Computed values

| Crystal | System | Theory | Remark | Result |
|---|---|---|---|---|
| polar o-phase (Pca21) HfO2 (101) film with 8 layers of metal ions and vacuum on both sides | P ∥ c, 1 H2O(ads) per face, 36 Å² cell | one-shot HSE06 on r2SCAN+rVV10 orbitals and geometries | this method missed its lab check; it may have no barrier to the lower form; sensitive to the arrangement of H; only metastable; the k-mesh can miss a band edge | ionisation energy (from the bulk band edge, polarization's positive face) 6.63 eV; ionisation energy (from the bulk band edge, polarization's negative face) 8.90 eV |
| isolated slab with 2 metal-atom layers built from bulk P42/nmc ZrO2 in the (101) orientation | indexing cell 3.6 Å × 3.6 Å × 5.2 Å, H2O uptake of 4 per 45 Å² per side | HSE06 on r2SCAN+rVV10 geometries | this method missed its lab check; sensitive to the arrangement of H; the k-mesh can miss a band edge | ionisation energy (from the bulk band edge, mean of both faces) 6.73 eV |
| a free-standing (011) film of 8 cation layers cut from polar orthorhombic (Pca21) Hf0.5Zr0.5O2 | polar axis c, Hf and Zr in alternate planes, with 1 × (NH2⁻ added on the positive face and H⁺ added on the negative face) per 37 Å² cell | r2SCAN+rVV10 | the same calculation in HSE06 missed its lab check; sensitive to the arrangement of H; the k-mesh can miss a band edge | ionisation energy (from the bulk band edge, polarization's positive face) 7.08 eV; ionisation energy (from the bulk band edge, polarization's negative face) 6.15 eV |